Simulation summary

## Rh₃Zn intermetallic (P4/mmm)
DFT (r2SCAN) results
ρ(300 K): 12 uOhm cm

## Ca₂IrPtZn intermetallic (Cm)
hybrid DFT (HSE06) results
electronic density of states near the Fermi level (within about 0.4 eV): 0.255 states/eV per atom

## InAlTe3 (P21/m)
DFT-PBEsol results
aggregate shear-wave velocity VS: 1.155 km s⁻¹
θD from elastic constants: 118.2 K

## Y2Fe2BC (Imma)
DFT (r2SCAN) results
electronic density of states near the Fermi level (within about 0.4 eV): 0.890 states/eV per atom
maximum phonon frequency at Γ (simulation cell): 602.9 1/cm
enthalpy of mixing ΔH_mix from the P4/nmm end members YFeB and YFeC: 32.13 meV/atom

## Sr2NiCu (R3m)
DFT (r2SCAN) results
cell volume per atom: 30 Å^3/atom

## Fe2Ni3Cu (P4/mmm)
SevenNet-l3i5 (machine-learned potential) results
remark: without LO-TO splitting
maximum zone-center phonon frequency (no LO-TO splitting): 332 1/cm

## Co₂NiCu₃Sn₆ intermetallic (R3̄), at p = 4 GPa
PET-OMAD-S (machine-learned potential) results
remark: without LO-TO splitting
maximum zone-center phonon frequency (no LO-TO splitting): 267 1/cm

## Na₂LaBiTe₄ (sodium lanthanum bismuth telluride) (P2/m)
DFT-PBEsol results
static dielectric constant: 27

## TiGaSi (titanium gallium silicide) (Cmcm), at p = 3 GPa
DFT (r2SCAN) results
remark: without LO-TO splitting
maximum zone-center phonon frequency (no LO-TO splitting): 414 1/cm

## Pt₂MgGa intermetallic (P4/mmm)
AM05 results
remark: doubtful
average Fermi velocity: 7.411 10⁵ m/s

## IrPt₅Ni₃ intermetallic (P31m)
DFT (r2SCAN) results
formation energy per atom: -0.1 eV per atom

## Mg₂ZrRh₄Ge (magnesium zirconium rhodium germanide) (P4/mmm)
OFR2 results
cell volume per atom: 15 Å^3/atom